DFT results

Within RPA@r2SCAN, monoclinic PtS4Se2SnTi (#8) is found to have an energy of mixing from Sn2PtS4Se2 and Ti2PtS4Se2 in the Cm structure of 12.83 meV/atom.